Ta6WRh (I4/mmm)
functional: DFT-r2SCAN
DOS at the Fermi level (SOC included): 0.57 per eV per atom
binding energy per atom relative to free atoms (SOC included): 7.44 eV atom⁻¹

rhombohedral Ag3Bi3InSe8 (R-3m, rhombohedral)
functional: r²SCAN+rVV10
DOS at the Fermi level (SOC included): 0.28 per eV per atom

tetragonal FeIrO4 (I4_1md, tetragonal)
functional: r²SCAN+U
DOS at the Fermi level (SOC included): 0.31 per eV per atom

orthorhombic La3Pd2Au3 (Cmcm, orthorhombic)
functional: DFT-r2SCAN
DOS at the Fermi level (SOC included): 0.49 per eV per atom

hexagonal Hf4CuInN2 (P-6m2, hexagonal)
functional: DFT-r2SCAN
DOS at the Fermi level (SOC included): 0.44 per eV per atom

monoclinic TiAsTe4 (C2/m, monoclinic)
functional: r²SCAN+rVV10
DOS at the Fermi level (SOC included): 0.44 per eV per atom

tetragonal Mg2NiAu (P4/mmm, tetragonal)
functional: DFT-r2SCAN
DOS at the Fermi level (SOC included): 0.43 per eV per atom

monoclinic CoNiIr2 (Cm, monoclinic)
functional: DFT-r2SCAN
DOS at the Fermi level (SOC included): 1.18 per eV per atom
binding energy per atom relative to free atoms (SOC included): 5.46 eV atom⁻¹

orthorhombic Ag2SbSeS2 (Cmc2_1, orthorhombic)
functional: r²SCAN+rVV10
DOS at the Fermi level (SOC included): 0.39 per eV per atom

AgSn3Se4 (I4/mmm)
functional: r²SCAN+rVV10
DOS at the Fermi level (SOC included): 0.35 per eV per atom

monoclinic Sc6SnSe3S2 (C2/m, monoclinic)
functional: DFT-r2SCAN
DOS at the Fermi level (SOC included): 0.40 per eV per atom

orthorhombic CePtSi2 (Cmcm, orthorhombic)
functional: DFT-r2SCAN
DOS at the Fermi level (SOC included): 0.71 per eV per atom